Formula & Symmetry & System & Functional & Remark & (2+/+) level relative to the valence band maximum [eV] & (2+/+) level's depth below the conduction band minimum [eV] \\
\hline
orthorhombic HfO₂ (hafnium oxide) & Pca2₁ & Ta-Sr pair (Ta(Hf)–Sr(Hf)) & HSE06 hybrid DFT & the host may rearrange around Sr_Hf–Ta_Hf(+2); the host may rearrange around Sr_Hf–Ta_Hf(+1) & 0.57 & 5.52 \\